Computed values

ordered Zn0.5Hg0.5Se [#65]; r²SCAN; cell volume per atom 27.3 Å³ per atom